Calculations on a bilayer of HfSSe (S-Hf-Se from the bottom) sliding from AbC AcB to AbC BaC stacking (sites lettered from the bottom, anions in capitals) with HSE06-D3(BJ) on r²SCAN+rVV10 geometries (remark: not checked against measurements) yield a change in the electrostatic potential step (vacuum above minus below) of -63.1 mV and a switchable 2D polarization (half the magnitude of the change in the vertical dipole per area) of 0.279 pC/m.
With HSE06-D3(BJ) on r²SCAN+rVV10 geometries, we obtain for a parallel bilayer of MoSi2N4 sliding from AbBcBbA BcCaCcB to AbBcBbA CaAbAaC stacking (at -2% biaxial strain, sites lettered from the bottom, anions in capitals) (remark: not checked against measurements) a change in the electrostatic potential step (vacuum above minus below) of -198.6 mV and a switchable 2D polarization (half the magnitude of the change in the vertical dipole per area) of 0.879 pC/m.
Calculations on the AcBbA BcCaB → AcBbA CaAbC slide of an α-In2Se3-type In2Te3 bilayer, upper layer fourfold side down, lower fourfold side up (sites lettered from the bottom, anions in capitals) with HSE06-D3(BJ) on r²SCAN+rVV10 geometries (remark: not checked against measurements; a layer's own planes slip at some shifts, so it may keep its form only by symmetry) yield a change in the electrostatic potential step (vacuum above minus below) of 58.0 mV and a switchable 2D polarization (half the magnitude of the change in the vertical dipole per area) of 0.257 pC/m.
With HSE06-D3(BJ) on r²SCAN+rVV10 geometries, we obtain for the AcBbA BcCaB → AcBbA CaAbC slide of an α-In2Se3-type In2S3 bilayer, upper layer fourfold side down, lower fourfold side up (under a vertical pressure of 8 GPa, sites lettered from the bottom, anions in capitals) (remark: not checked against measurements; a layer's own planes slip at some shifts, so it may keep its form only by symmetry) a change in the electrostatic potential step (vacuum above minus below) of -140.9 mV and a switchable 2D polarization (half the magnitude of the change in the vertical dipole per area) of 0.624 pC/m.
Calculations on a parallel bilayer of WSi2N4 sliding from AbBcBbA BcCaCcB to AbBcBbA CaAbAaC stacking (at -2% biaxial strain, sites lettered from the bottom, anions in capitals) with HSE06-D3(BJ) on r²SCAN+rVV10 geometries (remark: not checked against measurements) yield a change in the electrostatic potential step (vacuum above minus below) of -204.7 mV and a switchable 2D polarization (half the magnitude of the change in the vertical dipole per area) of 0.906 pC/m.
With r²SCAN+rVV10, we obtain for antiparallel BL CaI2 in the AbC AcB → AbC BaC sliding transition (sites lettered from the bottom, anions in capitals) (remark: not checked against measurements) a change in the electrostatic potential step (vacuum above minus below) of 17.1 mV, a switchable 2D polarization (half the magnitude of the change in the vertical dipole per area) of 0.076 pC/m, an interlayer binding energy of 9.43 meV/Å², a sliding barrier of 15.79 meV per unit cell, a sliding barrier per area of 0.909 meV/Å² and a peak interlayer shear stress of 180 MPa.